Calculations on rhombohedral Mo₄Pt in R3̄m with HSE06 yield a density of states within about 0.2 eV of the Fermi level of 0.597 states/eV per atom.
With r2SCAN+rVV10, we obtain for tetragonal Cu₅ZnSe in P4/mmm a density of states within about 0.2 eV of the Fermi level of 0.327 states/eV per atom.
Calculations on SnTiSe2Te2 in P2/m with LDA (VWN) yield a density of states within about 0.2 eV of the Fermi level of 0.454 states/eV per atom.
Calculations on hexagonal TiPtSi in P6₃mc with TPSS yield a density of states within about 0.2 eV of the Fermi level of 0.363 states/eV per atom and an energy relative to the F-43m structure of -51.13 meV/atom.